First-principles data

1. Ir in Fm-3m, cubic, brittle cleavage along a (111) sheet of Pt solutes occupying Ir lattice sites, Pt coverage 3.91 atoms nm⁻² or 1 per 4 primitive 1×1 cells, no net cell charge, cleavage through a 2.22 Å interlayer gap: r2SCAN+rVV10 on r2SCAN geometries (remark: the same calculation in r2SCAN missed its lab check) change in relaxed cleavage energy per platinum atom (energy of segregation from the crystal to the cleaved surface, negative means embrittlement) -0.60 eV, relaxed (W_sep − W_sep,pure)/W_sep,pure -6.3 %